Simulation summary

compound & space group & functional & result \\
\hline
potassium aurate & #64 & r2SCANh & energy of formation -0.9 eV per atom \\
CrGaO6V2 & #146 & r2SCAN+U & density 5.33 g/cm³; energy above competing phases 25 meV/atom \\
Fe6Ge6Lu & #191 & PBE & calculated band gap 0.0 eV \\
F8GeSc2 & #12 & HSE06 & calculated band gap 5.5 eV \\
NiO3Th & #221 & r2SCAN linear response, Monte Carlo & Néel temperature by linear response 781 K \\
F6MnPt & #148 & r2SCAN+rVV10 & largest atomic moment 4.07 μB; magnetisation 0.00 T; lead of parallel spins over the best other order -12 meV per magnetic atom \\
Cr3CuO6 & #146 & r2SCAN+U & energy of formation -2.0 eV per atom \\
GdGeNi & #62 & r2SCAN & density 8.87 g/cm³; energy above competing phases -25 meV/atom; cohesive energy 4.95 eV/atom; states at Fermi level 0.64 per eV per atom \\
Cl6MnNa2 & #146 & r2SCAN+U & volume 24 Å³ per atom \\
Ba2F6HLi & #38 & r2SCAN+rVV10 & net moment 0.0 μB per atom \\
AgBSe2 & #122 & r2SCAN & energy of formation -0.1 eV per atom \\
AgHg2O2F & C2/m & HSE06 & calculated band gap 1.4 eV \\